DFT results

* Al7PAs6 (R3m, rhombohedral): PET-OMat-S (machine-learned potential) elastic constant C44 36.14 GPa, Hill-averaged Poisson ratio 0.253, theoretical Vickers hardness (H_v, empirical model) 6.174 GPa, polycrystalline longitudinal sound velocity 6.004 km/s, transverse wave speed c_T in a polycrystalline solid 3.452 km/s, Debye temperature Θ_D from the average sound velocity 400.6 K
* antimonselite (Sb2Se3), -3% biaxial (010) strain at constant perpendicular cell length: GW (G0W0 from HSE06) calculated minimum direct band gap 1.383 eV [measured: unstrained Sb2Se3 (orthorhombic, Pnma): smallest direct gap 1.17 eV (298 K)]
* Ti3TaC (Pm-3m, cubic): MS2 (remark: doubtful: it includes the strain energy of another functional's geometry) formation energy from the elements -0.26 eV atom⁻¹
* Rb2HfBr4I2 (C2/m): r²SCAN volume 38.2 Å³/atom